First-principles data

## low-density amorphous InGaZnO₄ (5.53 g/cm³), Zn atom (neighbours O at 1.90, 2.00, 2.02 and 2.11 Å; H at 1.78 Å; nearest metal Ga at 2.83 Å; 1.78 Å from the defect) at interstitial H (charge 0; as H on metal; nearest metals Zn at 1.8 Å, Zn at 1.8 Å, Zn at 2.5 Å, Zn at 2.6 Å and Ga at 2.8 Å)
DFT-r2SCAN results
remark: a learned potential made the glass; the structure isn't a minimum in HSE06; the isotropic part lacks core polarization; this form is never the stable one in HSE06
Fermi contact term a_iso for ⁶⁷Zn: -55.0 MHz
smallest-magnitude principal component of the zinc-67 hyperfine interaction: -37.3 MHz
zinc-67 principal hyperfine parameter A of intermediate magnitude: -57.2 MHz
⁶⁷Zn HFC tensor principal value of greatest magnitude: -70.6 MHz